compound	space group	system	functional	remark	result
CuNaSe	P4/nmm	-	GW (G0W0@r2SCAN)	-	calculated least direct gap 1.44 eV; calculated band gap with spin-orbit coupling 1.39 eV; calculated least direct gap with spin-orbit coupling 1.39 eV
c-trizirconium tetranitride	-	O replacing N, assuming phase equilibrium with the bulk decomposition products	r2SCAN with HSE06 band edges	further charges may be stable	formation energy with Fermi level at valence band top (charge +1) -0.40 eV
RuCoLa<sub>3</sub>	P2<sub>1</sub>/m	-	r²SCAN	-	mean spins with what they induce (Co) 0.61 μB
NiNaRb<sub>2</sub>F<sub>6</sub>	I4/mmm	-	r2SCAN+U shifted to the HSE06 gap	-	birefringence at long wavelengths 0.076; birefringence at 589 nm 0.083